Calculated properties

Formula & Symmetry & System & Method & Remark & Result & experiment \\
\hline
Co7 Sb1 Si16(211) slab & Fm$\bar{3}$m, #225 & nonmagnetic calculation & DFT (r2SCAN) & - & surface energy 1.41 J/m² & - \\
Au1 Ba2 O4 Sc1 & P4/mmm, #123 & - & DFT (r2SCAN) & - & density 6.79 g/cm³; energy above competing phases -41 meV/atom; cohesive energy 5.62 eV/atom & - \\
NaCuTe2 & P4/nmm & (103) surface & DFT (r2SCAN) & - & surface energy 0.24 J/m² & - \\
La1 O12 P2 S1 Ta1 & Cc, #9 & - & hybrid DFT (HSE06) & - & computed band gap 4.80 eV & - \\
LuCu2O4 & I41/a & - & DFT (r2SCAN) & - & shear modulus 76 GPa; Young's modulus 200 GPa & - \\
Dy1 K1 Te2(10$\bar{1}$4) slab & R$\bar{3}$m, #166 & atoms: as cut & r2SCAN+rVV10 & 4f levels left out & semilocal ionisation energy 4.48 eV; semilocal electron affinity 2.93 eV & - \\
cubic Ca$_2$Sn & Fm$\bar{3}$m, #225 & - & DFT (r2SCAN) & - & shear modulus 23 GPa; Young's modulus 57 GPa & - \\
K1 Sm1 Te2 & R$\bar{3}$m, #166 & - & DFT (r2SCAN) & no self-trapped carrier was found & hole self-trapping energy 0.00 eV & - \\
Sr & Fm-3m & (110) surface & DFT (r2SCAN) & - & work function 2.63 eV & Sr (fcc, Fm-3m): work function 2.59 eV \\
Cu2 In2 S3 Se1(110) slab & C2, #5 & - & HSE06, as a correction to r2SCAN+rVV10 & - & ionisation energy by HSE06 5.77 eV; electron affinity by HSE06 at the most stable face 4.65 eV & - \\
Mg1 S3 Zn2 & Cc, #9 & - & DFT (r2SCAN) & - & shear modulus 29 GPa; Young's modulus 77 GPa & - \\
S4 Tl1 Y6(130) slab & Cmcm, #63 & - & DFT (r2SCAN) & on (130), next to Y & barrier to splitting adsorbed H2 in r2SCAN 0.07 eV; energy of H2's fragments side by side in r2SCAN -1.30 eV; transition-state energy for splitting H2 in r2SCAN -0.15 eV & - \\